[DFT-r2SCAN] PtGeSe [P213]: ρ_calc = 10.34 g/cc, decomposition energy (negative if stable) = 22 meV/atom, cohesive energy = 4.62 eV per atom; vs observed: PtGeSe (Pca21): density 10.57 g/cm³ (X-ray density)
[DFT-r2SCAN] Dy2O2Te (dysprosium oxytelluride) [I4/mmm]: ΔHf = -3.3 eV per atom